When Si on Hf's site next to Ta on Hf's site in HfO2 in Pca21 (in its lowest form at each charge) is calculated with r2SCAN (remark: not checked against measurements), the relaxation volume in charge state -1 with the Fermi level at the valence band maximum is 2.4 Å3, the relaxation volume in charge state -1 with the Fermi level at the conduction band minimum is 0.7 Å3, the linear strain dependence of the formation energy under in-plane biaxial tension on (001), defect charge -1, Fermi level pinned at the valence band edge is -152 meV/% and the strain sensitivity of the charged-state formation energy at the VBM, q = -1, uniaxial tensile stress along [100], signed per unit tensile strain is -57 meV/%.
We ran r2SCAN+rVV10 on a gain peak (mostly the O-H stretch of hydrogen-bonded OH bonded to Si; the lower in wavenumber of 2 such) in the infrared difference spectrum (after less before, reacting groups only, field normal to the surface, 20 cm-1 line width) of the step Hf-O-H* + ZnEt2 → Hf-O-ZnEt* + C2H6 (earlier: HfCl4 binds at O-H and loses Cl as HCl, then H2O replaces the grafted group's Cl with OH, releasing HCl (three times)) on α-cristobalite SiO2(101) with 4.9 single silanols per nm² (1.6 nm² cell) (remark: such values missed their lab check in r2SCAN+rVV10; the product may have lower forms) and found that its harmonic vibrational frequency is 2945 cm⁻¹.